Computed values

With r2SCAN, we obtain for Ba2YGaO5 (space group P2_1/c) an energy of formation of -3.03 eV per atom.